DFT results

| formula | symmetry | functional | result |
|---|---|---|---|
| Mg4AlB10 | P6/mmm | DFT (r2SCAN) | interband ε<sub>2</sub> at 0.5 eV 18; interband ε<sub>2</sub> at 0.75 eV 3.7; interband ε<sub>2</sub> at 1 eV 5.4; interband ε<sub>2</sub> at 1.25 eV 7.3; interband ε<sub>2</sub> at 1.5 eV 3.1; interband ε<sub>2</sub> at 2 eV 4.9 |
| hexagonal Sr<sub>2</sub>PdCuSb<sub>2</sub> | P-6m2 | r²SCAN+rVV10 | interband ε<sub>2</sub> at 3 eV 8.2; interband ε<sub>2</sub> at 5 eV 6.2 |